Calculated properties

| compound | case | theory | remark | result |
|---|---|---|---|---|
| bare W(110) | H2O adsorbed on a full inhibitor layer of butanethiol (bound by BuSH → C4H9S* + ½ H2; 6.1 per nm²), 1.48 nm² cell | optB88-vdW//r2SCAN+rVV10 | r2SCAN+rVV10 missed its lab check on layers' densities and losses; includes a rearrangement of the surface | E_ads of the molecule (negative = bound) -0.02 eV |
| non-crystalline SiO2 with 4.1 surface OH groups per square nanometer | bis(ethylcyclopentadienyl)ruthenium adsorbed on a full inhibitor layer of (dimethylamino)dimethyl(3,3,3-trifluoropropyl)silane (bound by SiMe2(C2H4CF3)(NMe2) + H* → SiC5H10F3* + C2H7N; 2.1 per nm²), less one molecule per cell,, lateral cell area: 1.45 nm² | transition-state theory on r2SCAN+rVV10 | not checked against measurements; one patch of a glass that a learned potential made; the slab has a lower form; with estimated vibrations | Arrhenius activation energy of molecular desorption at 250 °C 1.04 eV; log10(A_des / s⁻¹) for molecular desorption at 250 °C 18.2; 150 °C rate constant for desorption as the intact molecule, as log10(k/s⁻¹) 5.8; 250 °C rate constant for desorption as the intact molecule, as log10(k/s⁻¹) 8.2; 350 °C rate constant for desorption as the intact molecule, as log10(k/s⁻¹) 9.8 |